Sc3Te2S2 [C2/m] by r²SCAN → average phonon frequency of the Sc atoms 185 1/cm, average phonon frequency of the Te atoms 111 1/cm, average phonon frequency of the S atoms 238 1/cm
cobalt(II) antimonate (CoSb2O6) [P-31m] by r²SCAN+U → average phonon frequency of the Co atoms 170 1/cm, average phonon frequency of the Sb atoms 240 1/cm, average phonon frequency of the O atoms 481 1/cm
Cl1 Cu1 O2 Sr2 [R-3m] by r²SCAN → average phonon frequency of the Sr atoms 132 1/cm, average phonon frequency of the Cu atoms 170 1/cm, average phonon frequency of the O atoms 400 1/cm, average phonon frequency of the Cl atoms 141 1/cm
Ba1 S3 Sr1 Zn1 [Pnma] by r²SCAN+rVV10 → average phonon frequency of the Ba atoms 91 1/cm, average phonon frequency of the Sr atoms 116 1/cm, average phonon frequency of the Zn atoms 149 1/cm, average phonon frequency of the S atoms 218 1/cm
chromium phosphorus tetrasulfide (CrPS4) [P-1] by r²SCAN+rVV10 → average phonon frequency of the Cr atoms 225 1/cm, average phonon frequency of the P atoms 406 1/cm, average phonon frequency of the S atoms 259 1/cm
Rb3KNa2Bi2 [P3m1] by r²SCAN+rVV10 → average phonon frequency of the Rb atoms 64 1/cm, average phonon frequency of the K atoms 89 1/cm, average phonon frequency of the Na atoms 125 1/cm, average phonon frequency of the Bi atoms 53 1/cm
lithium calcium aluminium fluoride (LiCaAlF6) [P-31c] by r²SCAN → average phonon frequency of the Li atoms 378 1/cm, average phonon frequency of the Ca atoms 226 1/cm, average phonon frequency of the Al atoms 465 1/cm, average phonon frequency of the F atoms 316 1/cm
lead(IV) fluoride (PbF4) [I4/mmm] by r²SCAN+rVV10 → average phonon frequency of the Pb atoms 140 1/cm, average phonon frequency of the F atoms 267 1/cm
B3 Be1 Li1 O8 Sr2 [P21/c] by r²SCAN → average phonon frequency of the Li atoms 427 1/cm, average phonon frequency of the Sr atoms 134 1/cm, average phonon frequency of the Be atoms 690 1/cm, average phonon frequency of the B atoms 911 1/cm, average phonon frequency of the O atoms 502 1/cm
Cr2TiTe4 [C2/m] by r²SCAN+rVV10 → average phonon frequency of the Cr atoms 188 1/cm, average phonon frequency of the Ti atoms 183 1/cm, average phonon frequency of the Te atoms 111 1/cm
O6 Sc1 Ti2 V1 [P1] by r²SCAN+U → average phonon frequency of the Sc atoms 285 1/cm, average phonon frequency of the Ti atoms 294 1/cm, average phonon frequency of the V atoms 253 1/cm, average phonon frequency of the O atoms 429 1/cm
Ba3 Na1 O6 Ta1 [R-3c] by r²SCAN → average phonon frequency of the Na atoms 205 1/cm, average phonon frequency of the Ba atoms 107 1/cm, average phonon frequency of the Ta atoms 172 1/cm, average phonon frequency of the O atoms 358 1/cm
Mg1 P1 S2 Se1 [C2/m] by r²SCAN+rVV10 → average phonon frequency of the Mg atoms 224 1/cm, average phonon frequency of the P atoms 409 1/cm, average phonon frequency of the Se atoms 146 1/cm, average phonon frequency of the S atoms 250 1/cm
Be2 Te3 Zn1 [Cc] by r²SCAN → average phonon frequency of the Zn atoms 145 1/cm, average phonon frequency of the Be atoms 422 1/cm, average phonon frequency of the Te atoms 119 1/cm
Ba3Fe2WO9 [P63mc] by r²SCAN+U → average phonon frequency of the Ba atoms 103 1/cm, average phonon frequency of the Fe atoms 248 1/cm, average phonon frequency of the W atoms 188 1/cm, average phonon frequency of the O atoms 394 1/cm
caesium difluorophosphate (CsPO2F2) [Pnma] by r²SCAN → average phonon frequency of the Cs atoms 58 1/cm, average phonon frequency of the P atoms 627 1/cm, average phonon frequency of the O atoms 474 1/cm, average phonon frequency of the F atoms 327 1/cm